Calculated properties

ordered In₀.₅Ga₀.₅P₀.₅As₀.₅ (Pmc2₁, orthorhombic) by r²SCAN → density 4.993 g/cm3, average nearest-neighbor distance 2.435 Å, cell parameter a 4.077 Å, cell parameter along the b axis 7.077 Å, c-axis lattice parameter 6.696 Å, average distance between As and its 4 nearest neighbours 2.554 Å
ordered PdPtCd₄Mg₁.₅Zn₀.₅ (Fmm2, orthorhombic) by PBE → density 9.157 g/cm3, average nearest-neighbor distance 2.844 Å, cell parameter a 6.202 Å, cell parameter along the b axis 9.350 Å, c-axis lattice parameter 20.52 Å, average distance between Zn and its 12 nearest neighbours 2.954 Å